Computed values

In2GaB7N10 in P1 was studied in DFT-r2SCAN, where its average distance from B to its 4 nearest neighbors equals 1.634 Å.